According to r2SCAN, La3Cu4Sn4 in Immm, no. 71 has a tin 5s occupation number per atom of 1.4, a band center ε_5s − EF of occupied Sn states of -7.37 eV, a tin 5p occupation number per atom of 3.1 and a band center ε_5p − EF of occupied Sn states of -2.16 eV.
At the r2SCAN level, Ba7H12Br2 in P-6, no. 174 shows a barium 5p occupation number per atom of 6.0, a mean energy of the filled barium 5p states measured from the valence band edge of -11.49 eV, a hydrogen 1s occupation number per atom of 1.7, a mean energy of the filled hydrogen 1s states measured from the valence band edge of -0.78 eV, a bromine 4p occupation number per atom of 5.8 and a mean energy of the filled bromine 4p states measured from the valence band edge of -2.67 eV.
According to r2SCAN, LiPa8S17 in C2/m, no. 12 has a protactinium 6d occupation number per atom of 2.4, a protactinium 5f occupation number per atom of 1.8, a band center ε_5f − EF of occupied Pa states of -1.74 eV, a sulfur 3p occupation number per atom of 4.4 and a band center ε_3p − EF of occupied S states of -3.80 eV.
According to r2SCAN, BaNiZr2N4 in Cmcm, no. 63 has a nitrogen 2p occupation number per atom of 4.3 and a band center ε_2p − EF of occupied N states of -3.49 eV.
According to r2SCAN, Sr2Ni4Ga3 in Cmce has a nickel 3d occupation number per atom of 9.0, a band center ε_3d − EF of occupied Ni states of -1.71 eV, a gallium 4s occupation number per atom of 1.4, a band center ε_4s − EF of occupied Ga states of -6.60 eV, a gallium 4p occupation number per atom of 2.6 and a band center ε_4p − EF of occupied Ga states of -2.76 eV.
At the r2SCAN+rVV10 level, Cs8AuI3Br4 in R-3m, no. 166 shows a bromine 4p occupation number per atom of 5.8 and a mean energy of the filled bromine 4p states measured from the valence band edge of -1.34 eV.
At the r2SCAN level, SrCo2Al9 in P6/mmm, no. 191 shows a cobalt 3d occupation number per atom of 8.1, a band center ε_3d − EF of occupied Co states of -2.15 eV, an aluminum 3p occupation number per atom of 2.3 and a band center ε_3p − EF of occupied Al states of -3.62 eV.
According to r2SCAN, HfZrMoPd in P4mm, no. 99 has a hafnium 5d occupation number per atom of 2.9, a band center ε_5d − EF of occupied Hf states of -2.18 eV, a zirconium 4d occupation number per atom of 3.0, a band center ε_4d − EF of occupied Zr states of -2.04 eV, a molybdenum 4d occupation number per atom of 5.5 and a band center ε_4d − EF of occupied Mo states of -1.62 eV.